Computed values

triclinic Ag8BiGa7Se8S8 (No. 1); r2SCANh; formation energy from the elements: -0.6 eV/atom
monoclinic Ga2Se5 (No. 12); r2SCAN+rVV10; formation energy from the elements: -0.5 eV/atom
tetragonal HfFe4P2 (No. 136); r2SCAN; formation energy from the elements: -0.6 eV/atom
cubic trinickel tetrasulfide (No. 227); r2SCAN; formation energy from the elements: -0.5 eV/atom; vs measured: formation enthalpy = -301.2 kJ/mol (298 K)
triclinic Sr16Y7Bi8NbO48 (No. 1); r2SCANh; formation energy from the elements: -2.6 eV/atom
monoclinic Bi2P4O13 (No. 15); HSE06; formation energy from the elements: -2.1 eV/atom
α-BiBr (C2/m); r2SCAN+rVV10; formation energy from the elements: -0.5 eV/atom
tetragonal Pt4Cu3Sn (No. 139); r2SCAN; formation energy from the elements: -0.3 eV/atom
monoclinic Ti2TaC2 (No. 15); PBEsol; formation energy from the elements: -0.8 eV/atom
thallium indium disulfide-II; r2SCAN+rVV10; formation energy from the elements: -0.7 eV/atom
Li4OI2 (I4/mmm); r2SCAN+rVV10; formation energy from the elements: -1.6 eV/atom
cubic In7GaAl24P32 (No. 215); r2SCANh; formation energy from the elements: -0.7 eV/atom